Compound, Case, Functional, Remark, Result
amorphous Ga-Zn oxide (Ga:Zn = 2:1), "O atom (neighbours Ga at 1.84 Å (which has 4 O), Ga at 1.87 Å (5 O), Zn at 2.08 Å (4 O), Zn at 2.17 Å (5 O); 2.47 Å from the defect) at an O vacancy (charge +2; the missing O was bonded to 3 Ga; nearest metals Ga at 2.4 Å, Ga at 2.5 Å, Ga at 2.6 Å, Ga at 2.8 Å and Zn at 3.0 Å)", r2SCAN with half a core hole, such values missed their lab check; a learned potential made the glass; includes a lasting rearrangement of the glass, O K-edge absorption onset shift relative to the same atom without the defect 0.39 eV; E_centroid(with defect) − E_centroid(without defect) for the same atom's O K-edge absorption -0.16 eV
melt-quenched amorphous InGaZnO4 (quench rate 3 K/ps), "O atom (bonded to 1 In and 2 Ga; 2.58 Å from the defect) at an O vacancy with one H 2.3 Å away (charge -1; as H on metal; the missing O was bonded to 2 In and 1 Ga; the metals nearest to the vacant site are Ga at 1.4 Å, In at 1.8 Å, In at 2.2 Å, Ga at 3.3 Å and Zn at 3.5 Å)", LAK on r2SCAN geometries, "such values missed their lab check; a learned potential made the glass; metals trap two of the electrons, and in HSE06 such forms are almost never as stable as charge +1", nuclear quadrupole coupling constant C_Q of ¹⁷O 6.03 MHz